Crystal; Symmetry; System; Functional; Result
TaNi3; R-3m; (0001) surface, 19.2 Å film; SCAN+rVV10; DOS near EF (about ±0.2 eV) 0.383 states/eV per atom
Al4Ca; I4/mmm, No. 139; lanthanum atom occupying a calcium lattice site, substitution level 1/9; r2SCAN+SOC; DOS near EF (about ±0.4 eV) 0.320 states/eV per atom